At the DFT-r2SCAN level, Rb4Cu3MgF12 [#204] shows a shear elastic modulus of 30 GPa and a Young's modulus of 77 GPa.
In experiments on BN (F-43m), the shear modulus is 409 GPa (cubic, isotropic average) and the Young's modulus is 850 GPa (cubic, ceramic, 298 K). At the DFT-r2SCAN level, cubic BN shows a shear elastic modulus of 403 GPa and a Young's modulus of 901 GPa.
According to DFT-r2SCAN, NdAg2Ge2 [#139] has a shear elastic modulus of 48 GPa and a Young's modulus of 122 GPa.
At the r²SCAN+U level, tetragonal perovskite TiSnO3 shows a shear elastic modulus of 41 GPa and a Young's modulus of 104 GPa.
According to r²SCAN+rVV10, Ba2AuP [#11] has a shear elastic modulus of 17 GPa and a Young's modulus of 45 GPa.
At the DFT-r2SCAN level, TiCoB4 [#55] shows a shear elastic modulus of 170 GPa and a Young's modulus of 419 GPa.
According to DFT-r2SCAN, ordered Hf0.5Zr0.5Cu [#99] has a shear elastic modulus of 53 GPa and a Young's modulus of 141 GPa.
At the DFT-r2SCAN level, NaHg8 [I4/mmm] shows a shear elastic modulus of 4 GPa and a Young's modulus of 12 GPa.
According to r²SCAN+U, AlVO4 [#35] has a shear elastic modulus of 117 GPa and a Young's modulus of 295 GPa.
According to r²SCAN+rVV10, Na2Sn2Br3Cl3 [R3] has a shear elastic modulus of 4 GPa and a Young's modulus of 10 GPa.
According to DFT-r2SCAN, Mg2GaSbN4 [#121] has a shear elastic modulus of 74 GPa and a Young's modulus of 189 GPa.
At the DFT-r2SCAN level, LiAl7 [#123] shows a shear elastic modulus of 46 GPa and a Young's modulus of 116 GPa.
According to DFT-r2SCAN, ordered PtSe0.25S0.75 [#111] has a shear elastic modulus of 32 GPa and a Young's modulus of 89 GPa.
According to r²SCAN+rVV10, BaSn2TeSe2 [P-3m1] has a shear elastic modulus of 25 GPa and a Young's modulus of 64 GPa.
At the DFT-r2SCAN level, BiScCl6 [R3] shows a shear elastic modulus of 5 GPa and a Young's modulus of 12 GPa.
At the DFT-r2SCAN level, BaTa2O6 [#123] shows a shear elastic modulus of 98 GPa and a Young's modulus of 254 GPa.
At the r²SCAN+rVV10 level, Ga2PSe [#164] shows a shear elastic modulus of 27 GPa and a Young's modulus of 68 GPa.
At the r²SCAN+U level, MnNb2O6 [Pbcn] shows a shear elastic modulus of 64 GPa and a Young's modulus of 169 GPa.
According to DFT-r2SCAN, Cs2NaGaOS2 [#14] has a shear elastic modulus of 10 GPa and a Young's modulus of 25 GPa.
At the DFT-r2SCAN level, MgZrTiB6 [#183] shows a shear elastic modulus of 172 GPa and a Young's modulus of 403 GPa.
According to DFT-PBEsol, Hf3V [#194] has a shear elastic modulus of 21 GPa and a Young's modulus of 60 GPa.
According to r²SCAN+rVV10, Ca3SnTe4 [#221] has a shear elastic modulus of 27 GPa and a Young's modulus of 66 GPa.
According to DFT-r2SCAN, Li2SnSe2Cl2 [#164] has a shear elastic modulus of 11 GPa and a Young's modulus of 27 GPa.
At the DFT-r2SCAN level, FeNiB2 [Pmn21] shows a shear elastic modulus of 143 GPa and a Young's modulus of 359 GPa.
At the r²SCAN+U level, K9NaNi5O10 [#79] shows a shear elastic modulus of 17 GPa and a Young's modulus of 43 GPa.
At the r²SCAN+D4 level, ZrSiTe [P4/nmm] shows a shear elastic modulus of 41 GPa and a Young's modulus of 95 GPa.
At the r²SCAN+rVV10 level, Ga3GeSbAs2 [Imm2] shows a shear elastic modulus of 43 GPa and a Young's modulus of 107 GPa.
At the DFT-r2SCAN level, Cu3ZnScTe4 [#215] shows a shear elastic modulus of 25 GPa and a Young's modulus of 65 GPa.
At the r²SCAN+U level, Cu2NiGeO4 [P2/m] shows a shear elastic modulus of 62 GPa and a Young's modulus of 166 GPa.
According to DFT-r2SCAN, SrCa2Zn4ON4 [R3m] has a shear elastic modulus of 84 GPa and a Young's modulus of 207 GPa.
According to r²SCAN+U, NiMoO4 [#63] has a shear elastic modulus of 46 GPa and a Young's modulus of 114 GPa.
According to r²SCAN+U, Ca2V5O14 [#1] has a shear elastic modulus of 26 GPa and a Young's modulus of 67 GPa.